First-principles data

thermal atomic layer deposition of NbSi2 from NbCl5 followed by SiH3N(CH3)2 on the Si-terminated NbSi2(10-12) surface, doses: 10 Pa for 2 s then 100 Pa for 10 s, with 5 s purges by a mean-field microkinetic model on optB88-vdW//rev-vdW-DF2 (worse than guessing on published processes) (remark: this model missed its lab check; some by-products' volatility is assumed; saturation is unsure, as dense layers rebuild the surface; etching, with solid C favoured; that may be false, as this functional puts deposition too far uphill; the amount may depend on the film's assumed reach) => net Nb growth per cycle (300 °C) -5.0 atoms/nm², net Si growth per cycle (300 °C) -10 atoms/nm², net Nb growth per cycle (400 °C) -5.0 atoms/nm², net Si growth per cycle (400 °C) -10 atoms/nm²